Simulation summary

We ran r²SCAN on RhZn3 (space group I4/mmm) (remark: the crystal is unstable) and found that its reaction energy for release of solid zinc is 0.03 eV per Zn atom.